Calculated properties

| compound | case | method | remark | result |
|---|---|---|---|---|
| amorphous Al2O3 with 7.2 OH per nm² | reaction [C6H6N]* + Mo(PhEt)2 → [C6H6N]Mo(PhEt)* + PhEt (Mo(PhEt)2 = bis(ethylbenzene)molybdenum) at a full inhibitor layer of aniline (bound by aniline + OH* → C6H6N* + H2O; 4.5 per nm²), less one molecule per cell,, 1.11 nm² cell, gas at 10 Pa | transition-state theory on rev-vdW-DF2//r2SCAN+rVV10 | not checked against measurements; from a constrained structure, not a true saddle; one patch of a glass that a learned potential made; the constraint may raise the top; the slab has a lower form; with estimated vibrations | log10(net TOF / s⁻¹) at 150 °C, without competing reactions -40.0; log10(net TOF / s⁻¹) at 250 °C, without competing reactions -32.8; log10(net TOF / s⁻¹) at 350 °C, without competing reactions -27.9 |
| Si30C10O55H30 model of organosilicate glass (SiCOH) with a methyl-to-silicon ratio of 1:3 | one H2O molecule, at the migration bottleneck of one glass model, inside a ring with 13 Si and 13 O members, centred 1.35 Å from the nearest atom before gas insertion, tightest contact 1.80 Å from guest H to host O | rev-vdW-DF2 on r2SCAN+rVV10 geometries | not checked against measurements; the glass is a bond-switching model; one of the path's saddles is unconfirmed, so the barrier may be too low; a lower path may be missing | ETS − E_gas for permeation (TS: highest point of the easiest path through the glass, gas: free-gas reference state) 0.07 eV; diffusion barrier (highest point on the lowest-barrier path through the glass, relative to the lowest-energy site) 0.49 eV |
| unsupported (101) nanosheet comprising 8 cationic layers of orthorhombic Pca21-ZrO2 | polar c axis, 37 Å² surface cell with 3 H2O adsorbed per face and 1 H⁺ moved from the P+ face to the P− face | one-shot HSE06 on r2SCAN+rVV10 orbitals and geometries | not checked against measurements; sensitive to the arrangement of H; the k-mesh can miss a band edge | ionization potential (IP) on the positive-polarization side 6.28 eV; IP on the negative side of the polarization 6.53 eV; electron affinity (EA) on the face with positive polarisation charge 0.89 eV; EA of the negatively polarized surface 1.14 eV; theoretical energy gap (counting any surface states) 5.4 eV |
| amorphous HfO2 on an amorphous InGa3Zn2O8 substrate | model's 3 Ga atoms bonded to six O in the amorphous InGa3Zn2O8 in a stack | PBEsol on HSE06 geometries | atoms' shifts narrowly missed their lab check; one small model of the interface | mean initial-state Ga 2p binding energy shift relative to the average in the amorphous InGa3Zn2O8 interior -0.51 eV; minimum Ga 2p binding energy shift without final-state screening, measured from the average line inside the amorphous InGa3Zn2O8 -0.63 eV; max. initial-state Ga 2p BE shift (vs. mean BE inside the a-InGa3Zn2O8) -0.28 eV |
| the gas-phase reaction GeCl(OiPr)3 → GeCl(OiPr)2 + OiPr | - | a collision-limit estimate on PBE0-D3(BJ) | not checked against measurements | maximum possible log10 k∞ at 200 °C, k∞ in s⁻¹ -18.6; maximum possible log10 k∞ at 300 °C, k∞ in s⁻¹ -11.7; maximum possible log10 k∞ at 400 °C, k∞ in s⁻¹ -6.8 |
| amorphous InGaZnO4 (cooled at 270 K/ps) | In atom (neighbours O at 2.07, 2.10, 2.16 and 2.17 Å; H at 1.78 Å; nearest metal Zn at 3.14 Å; 1.78 Å from the defect) at an O vacancy holding one H (charge +1; as H on metal; the missing O was bonded to 2 In, 1 Ga and 1 Zn; nearest metals In at 2.0 Å, Zn at 2.2 Å, In at 2.8 Å, Ga at 3.3 Å and Ga at 3.5 Å) | r²SCAN | not checked against measurements; a learned potential made the glass; includes a lasting rearrangement of the glass; without the cell's charged background, about 0.2 eV higher per unit of positive charge; with the core hole its sign may differ | initial-state In 1s core-level binding energy shift relative to the In average in the defect-free film 0.12 eV; initial-state chemical shift of the In 1s XPS binding energy from the same atom's defect-free value 0.08 eV |
| GaN | vacancy-Fe pair (V_{Ga}–Fe_{Ga}), charge -3, spin 5/2, about C1 symmetry, nucleus: Ga with 4 N at 1.93 to 1.96 Å, 3.18 Å from the atom with the most spin | PBEsol on HSE06 geometries | - | CQ(⁶⁹Ga) -7.41 MHz; ∫(ρ↑ − ρ↓) dV over the atom's Voronoi cell 0.013 electrons |
| COS adsorbed on TiN(111), with a full layer of NH in the places of the next N | coverage 1.08 per nm², reacted: CHNSO (with NH from the surface, on Ti) | r2SCAN+rVV10 | not checked against measurements; an idealized termination; other products may be lower | reactive chemisorption energy, gas-phase reference (negative = exothermic) -0.51 eV |
| HCl on an a-HfO2 surface with an OH density of 6.7 nm⁻² | undissociated, 0.84 molecules/nm² | rev-vdW-DF2//r2SCAN+rVV10 | not checked against measurements; one small patch, and a learned potential made the glass; at best metastable, as a reacted form is lower in r2SCAN+rVV10 | adsorption energy (negative if bound) -0.53 eV |
| amorphous In-Ga-Zn oxide (In:Ga:Zn = 3:2:1) | Ga atom (bonded to 5 O at 1.85 to 2.00 Å), defect-free, quenched sample 2 | r²SCAN | such values missed their lab check; a learned potential made the glass | gallium-71 quadrupolar coupling C_Q 17.7 MHz; electric field gradient asymmetry parameter 0.62 |
| Ru(0001)-(2×2) with 0.25 ML of O in hcp sites | C atom (in C6H5S; bonded to H and 2 C, and to Ru of the surface; C-C 1.44 to 1.45 Å, C-surface Ru 2.20 Å; one of 3 alike) of reacted PhSH (split into C6H5S (on O and Ru) and H (on Ru)), coverage 0.99 × 10¹⁴ cm⁻² | PBEsol ΔSCF on r2SCAN+rVV10 geometries | not checked against measurements; other products may be lower | core-level C 1s binding-energy shift (relative to C bonded to H and 2 C in gaseous PhSH, 1.39 and 1.39 Å from its heavy neighbours, after adding the adsorbate-free surface's work function) -1.10 eV |
| S solute at the Cu Σ5(210)[001] STGB (fcc) | Cu-site substitution, solute areal density 7.0 nm⁻² | r²SCAN | the solute changed the boundary's structure | minimum S-Cu distance 2.25 Å; Bader charge on the sulfur solute -0.81 e; increase in normal expansion over the pure, solute-free grain boundary 0.25 Å |
| amorphous Ga-Zn oxide (Ga:Zn = 1:5) | Zn atom (neighbours O at 1.93, 1.98, 1.98 and 1.99 Å; nearest metal Zn at 2.89 Å; 4.16 Å from the defect) at interstitial H (charge 0; as H on metal; nearest metals Zn at 1.7 Å, Zn at 1.8 Å, Zn at 3.1 Å, Zn at 3.3 Å and Ga at 3.3 Å) | LAK on r2SCAN geometries | a learned potential made the glass; the structure isn't a minimum in HSE06; the isotropic part lacks core polarization; this form is never the stable one in HSE06 | A_iso(⁶⁷Zn) -16.6 MHz; principal ⁶⁷Zn hyperfine coupling constant of smallest magnitude -13.1 MHz; zinc-67 principal hyperfine parameter A of intermediate magnitude -16.3 MHz; largest-magnitude principal component of the zinc-67 hyperfine interaction -20.3 MHz |
| N_O in amorphous In-Ga-Zn-O (In:Ga:Zn = 4:2:3) | original O-site coordination: 1 Zn + 3 In at 2.08, 2.11, 2.18 and 2.21 Å, respectively | r²SCAN | a learned potential made the glass; not checked against measurements, and a related check on crystals missed; a single hole may be bound too weakly; one site in one model | U_eff 0.53 eV |
| β-Si3N4 | O-P pair (O_{i}–P_{Si}), charge 0, spin 1/2, about Cs symmetry, nucleus: N with 2 Si at 1.72 Å, with the most spin | HSE06 | - | ¹⁴N isotropic hyperfine coupling constant 23.8 MHz; dipolar hyperfine coupling T of ¹⁴N (A∥ = A_iso + 2T) 37.4 MHz; ¹⁴N NQCC 5.25 MHz; asymmetry parameter η 0.67; ∫(ρ↑ − ρ↓) dV over the atom's Voronoi cell 0.788 electrons; integrated s spin density inside the atomic PAW sphere 0.018 electrons |
| amorphous SiO2 with 4.1 OH per nm² | reaction SiMe3(NHSiMe3) → hmds* + H* (by N-H scission, opening one of the surface's Si-O bonds; SiMe3(NHSiMe3) = hexamethyldisilazane), 1.45 nm² cell, gas at 10 Pa | transition-state theory on HSE06-D3(BJ)//r2SCAN+rVV10 | r2SCAN+rVV10 missed its lab check on sticking probabilities; one patch of a glass that a learned potential made; the adsorbed and transition states count from slightly different forms of the surface; the product can fall back, so it assumes a further step that takes 1 s; the slab has a lower form; with estimated vibrations | log10(net TOF / s⁻¹) at 150 °C, without competing reactions -9.5; log10(net TOF / s⁻¹) at 250 °C, without competing reactions -10.7; log10(net TOF / s⁻¹) at 350 °C, without competing reactions -11.6; log10(net TOF / s⁻¹) at 450 °C, without competing reactions -12.3 |